Calculated properties

With HSE06, we obtain for Bi2Pd2O7 (No. 227) a calculated energy band gap of 1.63 eV.
With r²SCAN, we obtain for Sr2Ag3Al5 (No. 72) an average net Bader charge per Sr atom of 1.37 e, an average net Bader charge per Ag atom of -1.61 e and an average net Bader charge per Al atom of 0.42 e.
Calculations on Y3Ir4P4 (No. 71) with r²SCAN yield an interband contribution to ε2 at 3 eV of 13 and an interband contribution to ε2 at 5 eV of 9.9.
Calculations on Hf (Cmcm) with r²SCAN yield an average net Bader charge per Hf atom of 0.00 e.